Computed values

| Crystal | Case | Method | Remark | Core-level Zr 3d5/2 binding energy (from the vacuum level of the adsorbate-free surface, calibrated to one measured line) [eV] |
|---|---|---|---|---|
| hydroxylated monoclinic ZrO2(-111), with 4.5 bridging OH per nm² | surface Zr atom (bonded to 7 O, and to O of the adsorbate; 1.7 Å below the adsorbate-free surface's top heavy atom) beside intact adsorbed Si(OEt)4, coverage 0.75 per nm² | PBEsol ΔSCF on r2SCAN+rVV10 geometries | its lab check passed, but had no case like this; its calibration, in a metal, may not carry over; a bond of the surface opens; less sure for a transition metal in a compound | 186.06 |